Computed values

Crystal & System & Functional & Remark & Result \\
\hline
reaction Mo((CH3)3CN)2(N(CH3)2)2(g) + 6 H2O2(g) → Mo(s) + 12 CO(g) + 21 H2(g) + 2 N2(g) & - & r²SCAN+rVV10//rev-vdW-DF2 & this method missed its lab check, putting depositions too far uphill & electronic reaction energy 7.04 eV; reaction free energy with each gas at 1 bar (200 °C) -15.73 eV; reaction free energy with each gas at 1 bar (300 °C) -19.44 eV; reaction free energy with each gas at 1 bar (400 °C) -23.18 eV \\
sulfur–tungsten neutral-atom pair in isolation & lowest electronic state found, head-on collision, vs. center-of-mass energy & scalar-relativistic LDA & not checked against measurements; lacks spin-orbit coupling, which matters here & distance of closest approach (at 1 eV) 1.590 Å; distance of closest approach (at 3 eV) 1.549 Å; distance of closest approach (at 10 eV) 1.447 Å; distance of closest approach (at 30 eV) 1.284 Å; distance of closest approach (at 100 eV) 1.039 Å; distance of closest approach (at 300 eV) 0.812 Å \\